{"formula": "CuNi3Zn4", "sg": "I4/mmm, tetragonal", "case": "under +1.6% of biaxial strain in the (001) plane", "xc": "PBEsol", "remark": "doubtful", "c-axis length [Å]": 6.583}
{"formula": "ZnGeN2", "sg": "R3m, rhombohedral", "case": "Sb incorporated on the Ge sublattice, 1 in 7", "xc": "PBEsol", "remark": "doubtful", "c-axis length [Å]": 15.72, "average distance from the impurity site to the 4 nearest atoms [Å]": 2.146}
{"formula": "GeSSe", "sg": "P3m1", "case": "P substituting for S (site 1 of 2), 25% P", "xc": "PBE+D3(BJ)", "c-axis length [Å]": 11.16, "average distance from the impurity site to the 3 nearest atoms [Å]": 2.409, "per-atom volume change ΔV/V_0 [%]": -0.583}
{"formula": "MgHgS2", "sg": "R3m", "case": "Ga substituting for Mg, 1 in 7", "xc": "LDA", "remark": "doubtful", "c-axis length [Å]": 19.54, "average distance from the impurity site to the 4 nearest atoms [Å]": 2.311}
{"formula": "GeO2", "sg": "I4_1/amd, tetragonal", "case": "P incorporated on the O sublattice, 1 in 20", "xc": "PBEsol", "c-axis length [Å]": 9.123, "average distance from the impurity site to the 3 nearest atoms [Å]": 2.240, "per-atom volume change ΔV/V_0 [%]": 5.218}
{"formula": "GaVC2", "sg": "P6_3mc, hexagonal", "xc": "PBEsol", "remark": "doubtful", "c-axis length [Å]": 10.09}
{"formula": "K2CaC2O6", "sg": "R-3m, rhombohedral", "case": "Ba incorporated on the K sublattice, 1 in 8", "xc": "r²SCAN", "remark": "doubtful", "c-axis length [Å]": 18.23, "per-atom volume change ΔV/V_0 [%]": 1.098}
{"formula": "Sn2S3Se", "sg": "P2/m, monoclinic", "case": "Cl incorporated on the Se sublattice, 1 in 4", "xc": "PBE+D3(BJ)", "remark": "doubtful", "c-axis length [Å]": 11.77}